Simulation summary

Formula  Symmetry  Case  Theory  Remark  Defect formation energy [eV]
Mo3NNi2  P4132  neutral point defect v_Mo, 24-atom host supercell, chemical potentials taken from the elemental phases  BEEF-vdW  doubtful: it includes the strain energy of another functional's geometry  2.1
Ge5Sn2  P1  neutral point defect Ge_Sn (site 2 of 4), supercell of 28 atoms, under tin-rich conditions  PET-MAD-S 1.6 (machine-learned potential)  -  -0.1
CScSnZr  P-6m2  neutral point defect Sn_i, 32-atom host supercell, chemical potentials taken from the elemental phases  LDA  doubtful: it includes the strain energy of another functional's geometry  2.7
AlSbSe4  C2/m  neutral point defect v_Se (next to 2 Al and 1 Sb), 36-atom host supercell, chemical potentials taken from the elemental phases  MACE-MPA-0 (machine-learned potential)  doubtful: it includes the strain energy of another functional's geometry  0.0
Ga3NiSn2Y3  P31m  neutral point defect Ga_Sn, 27-atom host supercell, chemical potentials taken from the elemental phases  r2SCAN+SOC  doubtful: it includes the strain energy of another functional's geometry  -0.1
Co3Pt5  Cmmm  neutral point defect v_Pt (site 2 of 3), supercell of 32 atoms, under cobalt-rich conditions  GGA-PBEsol  -  1.9
Pd9CuIn2  P4/mmm  neutral Pd vacancy (site 4 of 4), 24-atom cell, from the pure elements  PET-OMat-S (machine-learned potential)  -  1.1
AlPd3  I4/mcm  neutral point defect C_i, supercell of 32 atoms, under aluminum-rich conditions  r²SCAN  doubtful  1.2
Mo8W  I4/mmm  neutral point defect C_i, supercell of 27 atoms, under tungsten-rich conditions  BEEF-vdW  doubtful: it includes the strain energy of another functional's geometry  1.9
Al7Cu2LaY2  C2/m  neutral point defect Cu_i, 36-atom host supercell, chemical potentials taken from the elemental phases  r2SCAN+D3(BJ)  -  2.4
Ge3SiSn  Cm  neutral point defect Ge_Si (site 2 of 2), 30-atom host supercell, chemical potentials taken from the elemental phases  AM05  doubtful: it includes the strain energy of another functional's geometry  -0.1
In4PAs2Sb  P-42m  neutral In-on-P antisite, 32-atom cell, from the pure elements  HSE  doubtful: it includes the strain energy of another functional's geometry  2.2
S2Sr  C2/c  neutral point defect v_Sr, supercell of 24 atoms, under strontium-rich conditions  r2SCAN+D3(BJ)-ATM  -  7.2
AgPt2S3  P-3m1  neutral point defect Pt_Ag, 36-atom host supercell, chemical potentials taken from the elemental phases  PET-OMat-S (machine-learned potential)  -  1.0
As2Ga6PSb3  Cm  neutral point defect v_Sb (site 2 of 3), 36-atom host supercell, chemical potentials taken from the elemental phases  LDA  doubtful: it includes the strain energy of another functional's geometry  2.8
AlAsIn2N2  P3m1  neutral point defect v_In (4-fold site), 24-atom host supercell, chemical potentials taken from the elemental phases  r²SCAN  -  5.5
Ca5TaN4F2  Amm2  neutral N interstitial, 36-atom cell, from the pure elements  MS1  doubtful: it includes the strain energy of another functional's geometry  -2.8
GeSi6Sn3  Cm  neutral point defect v_Sn (site 1 of 3), 30-atom host supercell, chemical potentials taken from the elemental phases  vdW-DF2  doubtful: it includes the strain energy of another functional's geometry  1.6
PbRb2Te2  Ibam  neutral point defect v_Pb, 30-atom host supercell, chemical potentials taken from the elemental phases  r²SCAN  -  1.1
AsO3Sb  -  neutral point defect v_Sb in a sheet, 30-atom host supercell, chemical potentials taken from the elemental phases  GGA-PBEsol  -  4.1
Ge2LaMgPt  I-4m2  neutral point defect v_Ge, 25-atom host supercell, chemical potentials taken from the elemental phases  GGA-PBEsol  -  1.4
MgLaSn6  P4/mmm  neutral Mg-on-La antisite, 32-atom cell, from the pure elements  SevenNet-0 (machine-learned potential)  -  2.4
IrTa7  Pm-3  neutral point defect v_Ta (12-fold site), supercell of 32 atoms, under tantalum-rich conditions  r2SCAN+SOC  -  3.4
BaMgS4Si  P21/m  neutral point defect v_S (site 1 of 3), 28-atom host supercell, chemical potentials taken from the elemental phases  SevenNet-0 (machine-learned potential)  -  1.9
Nb4Pd5  I4/mmm  neutral point defect Pd_Nb, supercell of 27 atoms, under palladium-rich conditions  r2SCAN+SOC  doubtful: it includes the strain energy of another functional's geometry  -0.8
MgPb2Sn2Se5  Imm2  neutral Sn vacancy (site 2 of 2), 30-atom cell, from the pure elements  PET-MAD-S 1.6 (machine-learned potential)  -  0.6
AlB4N5  I-4  neutral Al-on-B antisite, 30-atom cell, from the pure elements  GGA-PBEsol  -  1.4
GeIn2MgO6  R3  neutral point defect v_O (site 1 of 2), 40-atom host supercell, chemical potentials taken from the elemental phases  r²SCAN  -  4.8
Ni5Ta  F-43m  neutral point defect v_Ni (16-fold site), supercell of 24 atoms, under nickel-rich conditions  MACE-MPA-0 (machine-learned potential)  -  1.9
CsH6KSi  F-43m  neutral point defect v_Cs, 72-atom host supercell, chemical potentials taken from the elemental phases  r²SCAN  -  3.9
MgO7Zn6  R3  neutral point defect H_i, 28-atom host supercell, chemical potentials taken from the elemental phases  MACE-MPA-0+D3(BJ) (machine-learned potential)  -  0.9
Cd4S5Sn  I4/mmm  neutral point defect v_Cd (site 2 of 2), 50-atom host supercell, chemical potentials taken from the elemental phases  r²SCAN  -  1.0